At the r²SCAN level, Ta4C2Se3S (Pm, No. 6) (remark: doubtful: it includes the strain energy of another functional's geometry) shows an E_mix (ref. Ta2CS2 and Ta2CSe2, both R-3m) of 0.201 meV per atom.
According to LDA, Ta4C2SeS3 (Pm, No. 6) (remark: doubtful: it includes the strain energy of another functional's geometry) has an E_mix (ref. Ta2CS2 and Ta2CSe2, both R-3m) of 0.012 meV per atom.
According to OFR2, Ta2CSeS (P2/m, No. 10) (remark: doubtful: it includes the strain energy of another functional's geometry) has an E_mix (ref. Ta2CS2 and Ta2CSe2, both R-3m) of 0.077 meV per atom.